KFe2F6 (#163)
functional: r²SCAN+U
ρ_calc: 3.10 g/cc
decomposition energy (negative if stable): 28 meV/atom

filled skutterudite LaFe4As12 (#204)
functional: DFT (r2SCAN)
heat of formation: -0.33 eV per atom

CsKCo2O5 (#166)
functional: r²SCAN+U
largest site-resolved magnetic moment: 2.75 μB
magnetic polarization J: 0.00 T
E(lowest non-FM order) − E(FM): -460 meV per magnetic atom

ScCoH6 (#12)
functional: PBEsol, harmonic
lowest non-acoustic phonon frequency at Γ using the PBEsol functional (negative values denote imaginary modes): 77 cm^-1
highest Γ-point phonon frequency without LO-TO splitting (PBEsol): 1969 cm^-1
lowest phonon frequency at cell-doubling q-points (PBEsol, negative if imaginary): 34 cm^-1
PBEsol minimum phonon frequency ω_min (negative if imaginary, otherwise set to 0): 0 cm^-1
highest phonon frequency calculated with PBEsol: 1973 cm^-1
average phonon frequency (PBEsol): 876 cm^-1

Eu2IrPt (Amm2)
functional: DFT (r2SCAN)
V/N: 23.7 Å³ per atom

Mn2O(PO4) (C2/c)
functional: r²SCAN+rVV10
largest site-resolved magnetic moment: 4.12 μB
magnetic polarization J: 0.00 T
E(lowest non-FM order) − E(FM): -55.6 meV per magnetic atom

Y2Mo2O5 (P42/m)
functional: r²SCAN+U
largest site-resolved magnetic moment: 1.85 μB
magnetic polarization J: 0.00 T
E(lowest non-FM order) − E(FM): -504 meV per magnetic atom

Ba2Ge (#189)
functional: r²SCAN+rVV10
magnetic moment: 0.00 μB per atom

Na3ScZrSe5 (Cm)
functional: hybrid DFT (HSE06)
theoretical band gap: 1.46 eV

NaTaSe2 (#194)
functional: DFT (r2SCAN)
ρ_calc: 7.45 g/cc
energy of cohesion: 4.62 eV per atom

Sr2ZnTeO6 (#166)
functional: DFT (r2SCAN)
magnetic moment: 0.00 μB per atom

potassium pentafluoromanganate(III) (#12)
functional: r²SCAN+U+rVV10
V/N: 17.6 Å³ per atom

Y2Rh3PtSi4 (#129)
functional: DFT (r2SCAN)
heat of formation: -1.20 eV per atom

rhombohedral lanthanum manganese oxide
functional: DFT (r2SCAN)
largest site-resolved magnetic moment: 3.39 μB
magnetic polarization J: 0.78 T
abs((N_↑ − N_↓)/(N_↑ + N_↓)) at EF: 100 %
lab value: LaMnO3 (orthorhombic, Pnma): ordered moment = 3.7 μB (for Mn, 4.2 K)

Zn2Mn3RuO8 (#2)
functional: DFT (r2SCAN)
heat of formation: -1.75 eV per atom

TlBi2O4Br (#38)
functional: r²SCANh
heat of formation: -1.07 eV per atom